Simulation summary

Compound & System & Functional & Remark & Result \\
\hline
clean RuAl(110) surface & Ti atom (bonded to 4 Cl, and to Ru of the surface) of intact adsorbed TiCl4, θ = 1.00 nm⁻² & RPBE ΔSCF on r²SCAN+rVV10 geometries & its lab check passed, but had no case like this; partly dissociated, with a bond stretched by over 18%; its calibration, in a metal, may not carry over; at best metastable, as a reacted form is lower; less sure for a transition metal in a compound & Ti 2p3/2 binding energy (referenced to the Fermi level, calibrated to one measured line) 454.67 eV \\
m-ZrO2 & Cu_Zr center, charge 0, spin 1/2, about C1 symmetry, nucleus: Zr with 7 O at 2.04 to 2.27 Å, 4.74 Å from the atom with the most spin & PBEsol on HSE06 geometries & - & atomic spin population (Voronoi partitioning) 0.002 electrons \\
non-crystalline In2O3 & In atom (bonded to 6 O at 2.06 to 2.45 Å), non-defective cell, melt-quench realization 2 & r2SCAN meta-GGA & such values missed their lab check, which had only other elements; a learned potential made the glass & nuclear quadrupole interaction constant C_Q(¹¹⁵In) -271 MHz; asymmetry parameter of the nuclear quadrupole interaction 0.55 \\
an adatom of O on free-standing monolayer 2H-WSe2 & - & HSE06 hybrid DFT & the same atoms are lower as another defect; such sites, shapes and spins missed their lab check & elevation of the oxygen atom above the sheet's outer plane of atoms with charge -1 1.46 Å; O Bader charge, charge state -1 -1.03 e \\
otherwise uncovered Si(001)-2×1 surface, one P atom buried just below the reacting site & reaction PH2* → PH* + H* (decomposition of an adsorbed fragment; the group's H moves to a surface Si atom that is two bonds from its site, and its P atom bonds to a surface Si atom that is two bonds from its site) at the two atoms of one dimer (Si-PH2 and Si-H), 2.36 nm² surface cell & rev-vdW-DF2//r²SCAN+rVV10 & r2SCAN+rVV10 missed its lab check on barriers; a bare dimer is flat rather than buckled in some state & reaction barrier 0.80 eV; Ea,rev 0.93 eV \\
formation of Ir(CH3C(O)CC(CH3)O)(acac)* and OH* from Ir(acac)2* and O* on Ir(211) & acac: acetylacetonate & rev-vdW-DF2 & this method missed its lab check; the barrier may be too low, as DFT didn't follow the whole path; the barrier may be far too high, as the path may not begin at the reactant's lowest pose & activation energy Ea (reference: reactants adsorbed separately) 2.31 eV \\
reaction CpH* → (Cp)* + H* on Rh(111) precovered with 7.9 CO per nm² & surface cell area 1.01 nm² & harmonic transition-state theory on rev-vdW-DF2 & this method missed its lab check on clean surfaces' barriers & log10 of the rate constant of the forward reaction in s⁻¹ at 200 °C 11.7; log10 of the rate constant of the forward reaction in s⁻¹ at 300 °C 12.0; log10 of the rate constant of the forward reaction in s⁻¹ at 400 °C 12.2; common logarithm of the rate constant of the back reaction in s⁻¹ per site, at 300 °C and unit coverages 6.8 \\
an N dangling bond (backed by two Si) near the interface of Si3N4 on the polar faces of GaN & 2.4 Å into the amorphous Si3N4 from interface 2, the N face, (000-1), of GaN against Si3N4, total charge 0, reaction: N-H + H′2 → N-H′ + HH′ & HSE06 hybrid DFT & one path at one site in one model; an end point may not be fully relaxed; more than one step, with one saddle converged; the path dips below its start; not checked against measurements & forward activation energy 1.10 eV \\
aqueous cleavage of the P-O bond of PO(OH)2-OSi(OH)3 (a cluster model of phosphosilicate glass) by water (helped by H3PO4) & 3 added explicit waters, c(etchant) = 1 mol/L, associative path instead of the lowest path located & ωB97M-V/SMD//B3LYP-D4 & this method missed its lab check & effective activation Gibbs energy at 25 °C (maximum rise above the lowest preceding minimum, reactants included) 102.5 kJ/mol \\
Mo(PF2)2(PF3)2 adsorbed on Mo(110) & - & rev-vdW-DF2 & some starts fell apart, so it may be short-lived & shortest bond between an Mo atom of the adsorbate and an Mo atom of the surface 2.67 Å; minimum bond length from adsorbed-species phosphorus to surface molybdenum 2.37 Å; minimum bond length from adsorbed-species fluorine to surface molybdenum 2.31 Å; largest Mo-P bond length inside the adsorbate 2.38 Å; largest F-P bond length inside the adsorbate 1.73 Å \\
amorphous In-Ga oxide (In:Ga = 1:1) & In atom (bonded to 7 O; to 6 O without the defect; 3.77 Å from the defect) at an O vacancy holding one H (charge +1; as H on metal; the missing O was bonded to 3 In and 1 Ga; nearest metals Ga at 1.9 Å, In at 2.2 Å, In at 2.5 Å, In at 2.8 Å and In at 3.2 Å) & HSE06 on r²SCAN geometries & such values missed their lab check, which had only other elements; a learned potential made the glass & nuclear quadrupole interaction constant C_Q(¹¹⁵In) -231 MHz \\
amorphous Al2O3 surface with an F coverage of 7.2 nm⁻² & top Al atom (originally bonded to 2 O and 2 F) carrying 1 I (the surface has 1 F fewer), 1.11 nm² surface cell & r²SCAN+rVV10 & one patch of a glass that a learned potential made; the surface is metastable, as it has a lower form & q_Bader(Al) 2.52 e; outward movement of the Al atom 0.04 Å; shortest surface bond of the Al atom 1.75 Å; no. of Al-surface bonds left 3 \\
pristine platinum (111) substrate & surface Pt atom (bonded to 9 Pt, and to Cl of the adsorbate; level with the adsorbate-free surface's top heavy atom; one of 6 alike) beside the adsorbed product of the step MoO2Cl* → MoO2* + Cl* (earlier: MoO2Cl2 dissociates at its bond to Cl), θ = 0.94 nm⁻² & r²SCAN+rVV10 & the program warned about the relaxation's electronic state; the product may have lower forms & shortest Pt-Pt bond distance 2.67 Å; longest Pt–Pt bond length 2.96 Å; d(Pt–Cl_ads) 2.49 Å \\
a-InZnO (In:Zn = 1:5) & O atom (bonded to 1 In and 3 Zn; 3.91 Å from the defect) at interstitial H (charge -1; as a hydroxyl; nearest metals Zn at 2.3 Å, Zn at 2.3 Å, In at 2.5 Å, Zn at 2.6 Å and Zn at 2.6 Å) & r2SCAN meta-GGA & not checked against measurements; a learned potential made the glass; it may ionize in a larger cell; metals trap two of the electrons, and in HSE06 such forms are almost never as stable as charge +1; includes a lasting rearrangement of the glass; without the cell's charged background, about 0.2 eV higher per unit of positive charge; with the core hole its sign may differ & initial-state O 1s core-level binding energy shift relative to the O average in the defect-free film -0.34 eV; O 1s binding energy shift without final-state effects, relative to the same atom in the absence of the defect 0.05 eV \\
a-InGaZnO4 with OH coverage of 6.9 nm⁻² & Hf atom (in Cl3Hf; bonded to 3 Cl, and to 2 O of the surface) of the adsorbed product of the step O-H* + HfCl4 → O-HfCl3* + HCl, θ = 0.86 nm⁻² & r²SCAN ΔSCF on r²SCAN+rVV10 geometries & not checked against measurements; one small patch, and a learned potential made the glass; the surface is metastable, as it has a lower form; the product may have lower forms; less sure for a transition metal in a compound & Hf 4f7/2 binding energy shift relative to Hf bonded to 4 Cl in gas-phase HfCl4 -2.25 eV; Hf 4f7/2 BE shift, initial-state part (reference: Hf bonded to 4 Cl in gas-phase HfCl4) -1.31 eV; screening contribution to the Hf 4f7/2 binding energy shift with respect to Hf bound to 4 Cl atoms in gaseous HfCl4 -0.94 eV \\
an O vacancy near the interface of Al2O3 on Ge(001) & 3.4 Å into the amorphous Al2O3 from interface 2, the lower (001) face of Ge against Al2O3, at a site bonded to 3 Al, Fermi level at the VBM of Ge, against O2 molecules & r2SCAN meta-GGA & one site in one model; includes a wider rearrangement of the stack; not converged with the cell's size; not checked against measurements & ΔHf (q = +1) 5.99 eV \\